Simulation summary

When ordered Sc0.4In0.4Al0.2N (space group R-3m, #166) (R-3m order with 0% unlike pairs) is calculated with r2SCAN, the cell length a is 3.183 Å, the unit-cell edge length c is 38.67 Å, the mass per unit volume is 6.117 g cm⁻³ and the average nearest-neighbor distance is 2.227 Å. We ran GLLB-SC on ordered In0.5Ga0.5P (space group P3m1, #156) and found that its hole effective mass (harmonic mean over directions) is 0.254 m_e. We ran PBEsol+SOC on BaFeSbO6 (space group P312, #149) (spins alternating (0001) planes) and found that its net spin moment is 0.00 Bohr magnetons per atom. When ordered Sn1.5Si1.5C (space group P3m1, #156) is calculated with mBEEF (remark: doubtful: it includes the strain energy of another functional's geometry), the heat of formation is 0.27 eV per atom. We ran r2SCAN on CaCu6As2 (space group P4/mmm, #123) (+2.25% shear strain between [110] and [001]) and found that its electronic density of states near the Fermi level (within about 0.2 eV) is 0.298 states/eV per atom. We ran HSE06 on ordered Cd0.2Hg0.8S (space group I-4, #82) and found that its calculated lowest direct band-gap energy E_dir is 0.718 eV. When TaPt2Ni (space group I4/mmm, #139) (+3% uniaxial strain along [001], other dimensions held) is calculated with BEEF-vdW, the electronic density of states near the Fermi level (within about 0.2 eV) is 0.447 states/eV per atom, the ⟨v_F⟩ is 4.633 10⁵ m/s, the elastic strain energy is 14.28 meV atom⁻¹ and the uniaxial stress (+ tensile, − compressive) is 9.997 GPa. When C6H4BrNO3 (space group P21/c) is calculated with rVV10 (remark: doubtful), the effective mass of electrons is 2.33 m_e. When LaZnHfAs3 (space group P21/m) (-1.2% uniaxial strain along [001]) is calculated with r2SCAN, the atomic volume is 22.9 Å³/atom. When beta-Ge3N4 (space group P63/m) is calculated with PBEsol, the effective mass of electrons is 0.24 m_e. We ran GW (G0W0 from HSE06) on ordered Si0.5Ge1.5N2O (space group P1, #1) (+4.5% biaxial strain in the (001) plane, other dimensions held) and found that its calculated E_gap is 5.11 eV. When Zr2N2O (space group C2/m) (+3% biaxial strain in the (100) plane) is calculated with r2SCAN, the calculated E_gap is 1.95 eV.